Calculated properties

The (010) surface of lithium orthoantimonate (Li$_{3}$SbO$_{4}$) (P2/c) (12.2 Å thick film) was studied in hybrid DFT (HSE06), where its surface energy σ equals 2.03 J m-2.